Simulation summary

- CoAsTe (P213): r2SCAN+rVV10 mass that the first step takes up as O2 1.4 %
- monoclinic Pd3Se2S4 (#14): r2SCAN mass that the first step takes up as O2 10.6 %
- rhombohedral Sn2P2S6 (tin thiohypodiphosphate) (#148): r2SCAN+rVV10 mass that the first step takes up as O2 7.6 %
- tetragonal HgAu2Se2 (#92): r2SCAN+rVV10 mass that the first step takes up as O2 3.5 %
- Na2GeP2 (Ibam): r2SCAN mass that the first step takes up as O2 5.9 %
- Zn2P2S6 (C2/m): r2SCAN mass that the first step takes up as O2 2.9 %
- monoclinic Ge2P2S6 (#14): r2SCAN+D4 mass that the first step takes up as O2 7.6 %
- CsInTe3 (P21/c): r2SCAN+rVV10 mass that the first step takes up as O2 3.8 %
- monoclinic AgAuSe3 (#15): r2SCAN+rVV10 mass that the first step takes up as O2 5.9 %
- NaBaAs (P4/nmm): r2SCAN+rVV10 mass that the first step takes up as O2 2.3 %
- Sb2Te3 (C2/m): r2SCAN+D4 mass that the first step takes up as O2 7.7 %
- LiInS2 (Cm): r2SCAN mass that the first step takes up as O2 13.8 %
- monoclinic AuPS4 (#12): r2SCAN mass that the first step takes up as O2 11.2 %
- I-Cu2WS4 (I-42m): r2SCAN mass that the first step takes up as O2 10.9 %
- monoclinic Rb2Tl2Se5 (#15): r2SCAN+rVV10 mass that the first step takes up as O2 4.9 %
- orthorhombic Dy3Au4Si4 (#71): r2SCAN mass that the first step takes up as O2 4.8 %
- monoclinic SeS (selenium monosulfide) (#5): r2SCAN+rVV10 mass that the first step takes up as O2 28.8 %
- CuAu3S2 (C2/m): r2SCAN mass that the first step takes up as O2 8.9 %
- triclinic Tl3PS6 (#1): r2SCAN mass that the first step takes up as O2 5.7 %
- triclinic C3N4 (carbon nitride) (#1): r2SCAN+rVV10 mass that the first step takes up as O2 104.3 %
- monoclinic Tl2TeSe4 (#12): r2SCAN+rVV10 mass that the first step takes up as O2 3.8 %
- CsCuSe4 (P-1): r2SCAN mass that the first step takes up as O2 6.2 %
- tetragonal Ho2NiPt7 (#123): r2SCAN mass that the first step takes up as O2 0.5 %
- PbTeS3 (Pnma): r2SCAN+rVV10 mass that the first step takes up as O2 14.8 %